Calculated properties

According to r²SCAN+D3(BJ), orthorhombic C5H7Cl2N5 [Pnma] has a formation energy of -0.30 eV/atom. At the PET-OMat-S (machine-learned potential) level, tetragonal NbCo4Ge6 [I-42m] (remark: without LO-TO splitting) shows a highest zone-center phonon frequency of 331 cm-1. According to SevenNet-l3i5 (machine-learned potential), La2Ni4PdSi3 [P-4m2] has a volume of 16.3 Å³/atom. At the MS-B86bl level, monoclinic Cu2In [C2/m] shows a computed band gap of 0.00 eV. According to DFT (r2SCAN), rhombohedral MgLa2SiO6 [R-3] (-3.6% equibiaxial strain in (0001), other strain components zero) (remark: doubtful) has a hole mass (harmonic mean over directions) of 1.420 m_e. At the DFT-PBEsol level, Hg3Zn5S7Se [P3m1] shows a volume of 21.8 Å³/atom. According to WC, cubic Sc4Te3Se [Fm-3m] (remark: doubtful: it includes the strain energy of another functional's geometry) has a formation energy of -1.27 eV/atom. According to DFT-PBEsol, B2 CuZr has a volume of 16.8 Å³/atom.